AM05 run on KO2Y (space group #194) finished: theoretical band gap Eg = 4.16 eV
r2SCAN+D3(BJ) run on Cu2HgS2SnTe2 (space group #42) finished: atomic volume = 25.2 A^3/atom